According to DFT-r2SCAN, Sn_Bi in rhombohedral BiTlF6 in #148 (1/4 substitution) has a unit cell dimension a of 5.383 Å, a unit cell dimension c of 16.09 Å, an average distance from the dopant site to its 6 nearest neighbors of 1.996 Å and a per-atom volume change ΔV/V_0 of -1.069 %.
According to DFT-HSE06, Sb substituting for Te (site 2 of 2) in SrAl2Te4 in Cccm (1 in 24) has a unit cell dimension a of 6.752 Å, a b of 11.82 Å, a unit cell dimension c of 11.82 Å, an average distance from the dopant site to its 2 nearest neighbors of 2.660 Å and a per-atom volume change ΔV/V_0 of -0.005 %.
According to DFT-r2SCAN, orthorhombic ordered W0.1875Mo0.8125 in #38 has a unit cell dimension a of 6.307 Å, a b of 8.920 Å and a unit cell dimension c of 8.921 Å.
At the DFT-r2SCAN level, Be_Ru in orthorhombic ruthenium diboride (1/8 substitution) shows a unit cell dimension a of 2.837 Å, a b of 4.625 Å, a unit cell dimension c of 4.016 Å, an average distance from the dopant site to its 8 nearest neighbors of 2.143 Å and a per-atom volume change ΔV/V_0 of -2.001 %.
According to DFT-r2SCAN, orthorhombic HfAuN in #59 has a unit cell dimension a of 3.715 Å, a b of 4.025 Å, a unit cell dimension c of 6.403 Å, a D_calc of 13.51 g/cm^3, a mean distance to the closest neighbouring atom of 2.323 Å and a shortest interatomic distance d_min of 2.115 Å.
At the DFT-r2SCAN level, orthorhombic In7AlP4As4 in #35 shows a unit cell dimension a of 8.399 Å, a b of 8.421 Å and a unit cell dimension c of 11.91 Å.
According to DFT-r2SCAN, Te_P (site 1 of 2) in monoclinic Ga3Al2P2As3 in #8 (1/6 substitution) has a unit cell dimension a of 13.23 Å, a b of 4.009 Å, a unit cell dimension c of 9.718 Å, an average distance from the dopant site to its 4 nearest neighbors of 2.687 Å and a per-atom volume change ΔV/V_0 of 2.580 %.
According to DFT-r2SCAN, Au substituting for Pt (site 3 of 5) in VPt12Pd3 in P4/mmm (4.17% Au) has a unit cell dimension a of 3.920 Å, a unit cell dimension c of 15.72 Å, an average distance from the dopant site to its 12 nearest neighbors of 2.814 Å and a per-atom volume change ΔV/V_0 of 0.539 %.
According to r²SCAN+rVV10, W3MoS3Te5 in P1 has a unit cell dimension a of 3.390 Å, a b of 5.868 Å and a unit cell dimension c of 14.15 Å.
According to DFT-r2SCAN, WC-type molybdenum mononitride has a unit cell dimension a of 2.865 Å, a unit cell dimension c of 2.846 Å, a D_calc of 9.025 g/cm^3, a mean distance to the closest neighbouring atom of 2.182 Å and an average distance between Mo and its 6 nearest neighbours of 2.182 Å. Measurements on MoN (P-6m2) find a = 2.86, c = 2.8 Å (Bh (WC type)). Measurements on MoN (phase not stated) find a density of 9180 kg/m³.
According to DFT-r2SCAN, Nb substituting for W in Ra2ScWO6 in Fm-3m (1 in 4) has a unit cell dimension a of 8.298 Å, an average distance from the dopant site to its 6 nearest neighbors of 2.024 Å and a per-atom volume change ΔV/V_0 of 0.494 %.
At the DFT-r2SCAN level, HfTi2C2N in I4mm shows a unit cell dimension a of 3.136 Å and a unit cell dimension c of 13.15 Å.
According to DFT-r2SCAN, rhombohedral AgCuNiSn in #166 has a unit cell dimension a of 4.385 Å and a unit cell dimension c of 21.50 Å.
According to DFT-r2SCAN, GaAl5P5As in Pm has a unit cell dimension a of 6.744 Å, a b of 3.894 Å and a unit cell dimension c of 9.539 Å.
At the DFT-r2SCAN level, trigonal Co5Ni3Ag2 in #156 shows a unit cell dimension a of 2.571 Å and a unit cell dimension c of 21.12 Å.
At the DFT-r2SCAN level, tetragonal In3S4 in #141 shows a unit cell dimension a of 7.810 Å and a unit cell dimension c of 11.05 Å.
According to DFT-r2SCAN, tetragonal Cd2Hg2ZnS5 in #119 has a unit cell dimension a of 4.081 Å and a unit cell dimension c of 29.24 Å.
According to DFT-r2SCAN, Ir_Zr in tetragonal barium zirconate in #140 (1/6 substitution) has a unit cell dimension a of 5.887 Å, a unit cell dimension c of 8.371 Å, an average distance from the dopant site to its 6 nearest neighbors of 2.037 Å and a per-atom volume change ΔV/V_0 of -2.426 %.
According to DFT-r2SCAN, orthorhombic TaW3N4 in #25 has a unit cell dimension a of 2.873 Å, a b of 2.884 Å and a unit cell dimension c of 9.963 Å.
At the DFT-r2SCAN level, monoclinic Ti4PdCu in #10 shows a unit cell dimension a of 4.143 Å, a b of 4.150 Å, a unit cell dimension c of 5.857 Å, a D_calc of 6.371 g/cm^3, a mean distance to the closest neighbouring atom of 2.738 Å and an average distance between Cu and its 12 nearest neighbours of 2.805 Å.
At the DFT-r2SCAN level, Se substituting for C in V2GaC in P63/mmc (1 in 8) shows a unit cell dimension a of 2.977 Å, a unit cell dimension c of 12.85 Å, an average distance from the dopant site to its 6 nearest neighbors of 2.271 Å and a per-atom volume change ΔV/V_0 of 4.641 %.
At the DFT-r2SCAN level, Ge_Bi in anti-Ruddlesden–Popper Ca4Bi2O (1/10 substitution) shows a unit cell dimension a of 4.709 Å, a unit cell dimension c of 16.52 Å, an average distance from the dopant site to its 9 nearest neighbors of 3.184 Å and a per-atom volume change ΔV/V_0 of -1.082 %.
At the r²SCAN+rVV10 level, trigonal W2Mo2S3Te5 in #156 shows a unit cell dimension a of 3.398 Å and a unit cell dimension c of 27.08 Å.
At the DFT-r2SCAN level, tetragonal Be2Zn2STe3 in #115 shows a unit cell dimension a of 4.029 Å and a unit cell dimension c of 11.44 Å.